Computed values

r²SCAN+rVV10 on rescaled rev-vdW-DF2 geometries predicts that In substituting for one Pd atom in the first layer of the Pd(111) surface (remark: the same calculation in rev-vdW-DF2 missed its lab check on pure metals) has an In-on-Pd defect formation energy E_f (chemical potentials: gas-phase InH3 − 3/2 H2 for In, elemental solid for Pd) of -4.57 eV and a ΔE_seg (this site minus the equivalent site at 4.5 Å depth) of -0.34 eV.

r²SCAN with semicore states predicts that an O atom (bonded to 1 In, 1 Ga and 1 Zn at 1.87 to 2.05 Å) in amorphous In-Ga-Zn-O (In:Ga:Zn = 1:3:2) (sample 7, generated by quenching, no defect introduced) (remark: such values missed their lab check; a learned potential made the glass) has a ¹⁷O NMR quadrupolar coupling parameter C_Q of 3.54 MHz.

PBE0-D3(BJ)//ωB97X-D3(BJ) gives the gas-phase DEA reaction CFBr2I + e⁻ → CFBr2 + I⁻ (remark: not checked against measurements) a thermochemical onset at 0 K of -1.18 eV.

PBE0-D3(BJ)/SMD//B3LYP-D4 predicts that the aqueous cleavage of the Al-N bond of [Al(OH)3-NH2]⁻ (a cluster model of AlN in an alkali) by F⁻ (3 extra explicit H2O, [etchant] = 1 M, incoming ligand coordinates to the metal first) (remark: this method missed its lab check; continuum solvation is poor at so high a charge; includes the metal's uptake of water; the metal may hold too few waters) has a relative Gibbs energy of the pre-reactive complex (25 °C, separated reactants as zero) of -8.3 kJ mol⁻¹, a first transition-state free energy referenced to the reactants at infinite separation (aluminum–fluorine bond formation, 25 °C) of 39.5 kJ mol⁻¹, a ΔG(INT) relative to isolated reactants (bond unbroken, new metal-bound group other than H₂O, T = 25 °C) of -5.1 kJ mol⁻¹, a ΔG of TS2 vs. separated reactants (Al–N cleavage, 25 °C) of 6.3 kJ mol⁻¹ and a Gibbs free energy of the product complex relative to the separated reactants at 25 °C of -11.4 kJ mol⁻¹.

r²SCAN+rVV10 predicts that one Nb atom on free-standing graphene with a four-atom hole (one C and its three neighbours) whose 6 rim atoms each carry one H (remark: not checked against measurements; leaving the opening costs more; a lower state that displaces an atom of the sheet isn't counted) has a permeation barrier across the sheet, referenced to the lowest-energy site of 0.27 eV.

DFT-r2SCAN gives Ta at the Si position (Ta_Si) in α-silicon nitride (Wyckoff 6c, CN = 4 (N), d_avg = 1.74 Å) a minimum Ta–N interatomic distance in charge state -3 of 2.01 Å, a tantalum displacement from the lattice site in the -3 charge state of 0.38 Å, a minimum Ta–N interatomic distance in charge state -4 of 1.98 Å and a tantalum displacement from the lattice site in the -4 charge state of 0.69 Å.

HSE06-D3(BJ)//r²SCAN+rVV10 gives the reaction SiH2* → SiH* + H* (decomposition of an adsorbed fragment; the group's H moves to a surface Si atom that is bonded to its site) bridging neighbouring atoms of two dimers in one row (Si and Si) on otherwise clean Si(001)-2×1 with one C atom at the nearest like top-layer site not bonded to the site (2.36 nm² surface cell) (remark: not checked against measurements) a ΔE_rxn, product at the best site found of -0.47 eV.

DFT-r2SCAN predicts that a Zn atom (bonded to 4 O; 3.11 Å from the defect) at an O vacancy (charge 0; the missing O was bonded to 3 Ga; nearest metals Ga at 1.6 Å, Ga at 1.7 Å, Ga at 2.4 Å, Ga at 2.8 Å and Zn at 3.1 Å) in amorphous Ga-Zn oxide (Ga:Zn = 2:1) (remark: such values missed their lab check; a learned potential made the glass; includes a lasting rearrangement of the glass) has a ⁶⁷Zn quadrupolar coupling constant C_Q of -19.7 MHz and an asymmetry parameter η of the electric field gradient tensor of 0.89.

DFT-r2SCAN gives Cu-site Rh in amorphous Cu50Zr50 (sample mean, one value per site) (remark: a learned potential made the glass) a m_Rh of 0.0 Bohr magnetons and a dNN of Rh of 2.56 Å.

PBE0-D3(BJ)//ωB97X-D3(BJ) gives the MoO(OH) + O channel of gas-phase MoO2(OH) dissociation (remark: not checked against measurements) a dissociation energy at 0 K of 6.10 eV.

harmonic transition-state theory on r²SCAN+rVV10//rev-vdW-DF2 gives the reaction Ti(N(CH3)2)2Cl* + Al(CH3)3Cl* → Ti(N(CH3)2)2(CH3)Cl* + Al(CH3)2Cl* on Al-terminated γ-TiAl(110) (remark: the same calculation in rev-vdW-DF2 missed its lab check on barriers; a lower minimum lies just before the saddle; only an estimate, as no saddle converged; the slab's lower magnetic state isn't used) a common logarithm of the rate constant of the forward reaction in s⁻¹ per site, at 200 °C and unit coverages of -5.8, a common logarithm of the rate constant of the forward reaction in s⁻¹ per site, at 300 °C and unit coverages of -2.7 and a common logarithm of the rate constant of the forward reaction in s⁻¹ per site, at 400 °C and unit coverages of -0.5.

ωB97X-D3(BJ) predicts that gaseous InMe(NH3)⁻ (doublet, in loosely held pieces, anion of: ammine(methyl)indium) (remark: the ion is at best metastable) has a ZPVE of 1.899 eV.

DFT (LDA) predicts that polar Pca2₁ Hf0.5Zr0.5O2 containing Dy on 18.8% of cation sites together with compensating O-site vacancies on 4.69% of O sites (fully relaxed, one Hf13Zr13Dy6O61 special quasirandom structure (SQS), single-domain, x_1 along the long axis and x_3 along P, with P referenced to fluorite) (remark: not checked against measurements; the polar phase is strongly distorted; a more distorted form of the stress-free polar phase is lower) has an elastic stiffness C11 of 309 GPa, an elastic stiffness C22 of 398 GPa, an elastic stiffness C33 of 379 GPa, an elastic stiffness C23 of 141 GPa, an elastic stiffness C13 of 112 GPa and an elastic stiffness C12 of 134 GPa.

optB86b-vdW on r²SCAN geometries gives Co on C's site in Mo2C (space group Pbcn) (rich limits set by the pure elements or spontaneous vacancies, ignoring other compounds) (remark: not checked against measurements) an E_sol(Co), Mo-rich, μ_Co = E_bulk(Co) of 3.29 eV and an E_sol(Co), C-rich, μ_Co = E_bulk(Co) of 3.85 eV.

DFT-HSE06 predicts that P on O's site in monoclinic HfO2 (space group P21/c) (on the O site with 3 Hf neighbours at a mean 2.08 Å, net spin 1 μB at charge +6 and 0 μB at charge +5, in a metastable form at charge +5) (remark: it has rearranged away from the named sites; one charge is never the lowest (negative U); an unsure charge correction; one vibration describes it poorly; the host also self-traps holes; such barriers missed their lab check, and real ones can be far lower) has a classical h⁺ capture barrier (CCD curve crossing, q_initial = +5) of 0.15 eV and a ΔEb for h⁺ capture (Marcus), initial charge state +5 of 0.07 eV.

DFT-r2SCAN predicts that a Ga atom (neighbours O at 1.81, 1.86 and 1.97 Å; H at 1.56 Å; nearest metal Zn at 2.87 Å; 1.56 Å from the defect) at an O vacancy holding two H (charge 0; as two H on metals; the missing O was bonded to 2 Ga and 1 Zn; nearest metals Ga at 1.9 Å, Zn at 1.9 Å, Ga at 2.2 Å, Ga at 2.8 Å and In at 3.6 Å) in amorphous In-Ga-Zn-O (In:Ga:Zn = 2:1:1) (remark: not checked against measurements; a learned potential made the glass; includes a lasting rearrangement of the glass; with the core hole its sign may differ) has an initial-state Ga 1s binding energy relative to the average for gallium in the defect-free film of 0.46 eV and an initial-state ΔBE(Ga 1s) vs. the same atom without the defect of 0.17 eV.

DFT-r2SCAN predicts that an O atom (bonded to 2 In and 2 Ga; 3.26 Å from the defect) at interstitial H (charge -1; as a hydroxyl; nearest metals Ga at 2.3 Å, In at 2.8 Å, In at 2.9 Å, In at 3.2 Å and In at 3.3 Å) in non-crystalline InGaZnO4 (remark: such values missed their lab check; a learned potential made the glass; it may ionize in a larger cell; metals trap two of the electrons, and in HSE06 such forms are almost never as stable as charge +1) has a ¹⁷O NMR quadrupolar coupling parameter C_Q of 2.41 MHz and an asymmetry parameter η of the electric field gradient tensor of 0.85.

PBE0-D4//rev-vdW-DF2 gives solid Zr(C13H21)(Me)3 (C13H21 has SMILES CC(C)(C)c1cc[c-](C(C)(C)C)c1) (molecular solid, space group: P21/c, formula units per primitive cell: 4, packing: hypothetical, from the Hf analog) (remark: the same calculation in rev-vdW-DF2 missed its lab check on differences between like compounds) a static-lattice sublimation energy of 80.6 kJ mol⁻¹, an enthalpy of sublimation at 298 K, estimated as the static sublimation energy minus 2RT of 75.7 kJ mol⁻¹ and a D4 dispersion contribution to the static sublimation energy of 96.5 kJ mol⁻¹.

r²SCAN-D4//ωB97X-D3(BJ) predicts that the gas-phase dissociative ionization e⁻ + LaCl2(NHMe) → LaCl(NHMe) + Cl⁺ + 2 e⁻ (remark: not checked against measurements) has a thermochemical onset at 0 K of 18.40 eV.

RPBE//rev-vdW-DF2 gives hydrogen transfer from adsorbed SiHN(C(CH3)(NCH3))(CH3) to the Cu(111) surface leaving adsorbed SiN(C(CH3)(NCH3))(CH3) an activation energy from the adsorbed reactant of 0.21 eV.

transition-state theory on PBE0-D3(BJ) predicts that the gas-phase reaction Si(NEt2)4 + H2O → Si(NEt2)3(OH) + HNEt2 (remark: not checked against measurements; the barrier from the reactants' complex may be much higher) has a common logarithm of the pseudo-unimolecular rate constant in s⁻¹ at 200 °C with the co-reactant at 100 Pa of -11.0, a common logarithm of the pseudo-unimolecular rate constant in s⁻¹ at 300 °C with the co-reactant at 100 Pa of -8.7 and a common logarithm of the pseudo-unimolecular rate constant in s⁻¹ at 400 °C with the co-reactant at 100 Pa of -7.2.

a collision-limit estimate on ωB97M(2)//PBE0-D3(BJ) gives the gas-phase reaction WCl5(SMe) → WCl5 + SMe (remark: not checked against measurements; spin-orbit coupling is treated only roughly) a log10 k∞ (s⁻¹), upper bound, 200 °C of 2.2, a log10 k∞ (s⁻¹), upper bound, 300 °C of 5.0 and a log10 k∞ (s⁻¹), upper bound, 400 °C of 6.9.

HSE06 (partly with r²SCAN force constants) + T-matrix and Boltzmann transport predicts that Na on C's site in C (space group Fd-3m) (neutral, 3 unpaired electrons, 1e20 defects/cm³) (remark: the same calculation in r2SCAN missed its lab check; leaves out scattering by the defect's spin or reorientation; from a small supercell, whose images affect the defect strongly; rough, as an atom is too loosely held to be harmonic) has a phonon heat conductivity at a temperature of 200 K of 678 W m-1 K-1, a phonon heat conductivity at a temperature of 400 K of 544 W m-1 K-1 and a phonon heat conductivity at a temperature of 600 K of 467 W m-1 K-1.

harmonic transition-state theory on RPBE//rev-vdW-DF2 gives the reaction MoCp(NO)* → Mo(Cp)* + NO* on Mo(110) (remark: only an estimate, as no saddle converged) a log10 of the forward rate constant in s⁻¹ at 200 °C of 4.1, a log10 of the forward rate constant in s⁻¹ at 300 °C of 5.7, a log10 of the forward rate constant in s⁻¹ at 400 °C of 6.9 and a log10 of the reverse rate coefficient in s⁻¹ per surface site at 300 °C, for unit coverages of the reacting species of 10.4.